r2SCAN with spin-orbit coupling run on stannite-type CdCu2SiTe4 finished: overall uniaxial spin fraction at the valence band maximum in r²SCAN = 50 %, conduction-band-edge spin splitting calculated with r²SCAN = 13 meV, r²SCAN linear spin-splitting constant α_CBM = 0.53 eV Å, Rashba character of the spin texture around the conduction band minimum in r²SCAN = 97 %, uniaxial spin fraction at the CB edge (r2SCAN) = 66 %, overall proportion of CBM spin polarization along one axis from r2SCAN = 50 %
r2SCAN with spin-orbit coupling run on AsCd2Ge2P3 (C2) finished: overall uniaxial spin fraction at the valence band maximum in r²SCAN = 82 %, conduction-band-edge spin splitting calculated with r²SCAN = 0.000 meV, r²SCAN linear spin-splitting constant α_CBM = 0.17 eV Å, Rashba character of the spin texture around the conduction band minimum in r²SCAN = 91 %, uniaxial spin fraction at the CB edge (r2SCAN) = 66 %, overall proportion of CBM spin polarization along one axis from r2SCAN = 66 %
r2SCAN with spin-orbit coupling run on CdHg2S3 (Cc) finished: overall uniaxial spin fraction at the valence band maximum in r²SCAN = 52 %, conduction-band-edge spin splitting calculated with r²SCAN = 0.000 meV, r²SCAN linear spin-splitting constant α_CBM = 0.07 eV Å, Rashba character of the spin texture around the conduction band minimum in r²SCAN = 59 %, uniaxial spin fraction at the CB edge (r2SCAN) = 68 %, overall proportion of CBM spin polarization along one axis from r2SCAN = 68 %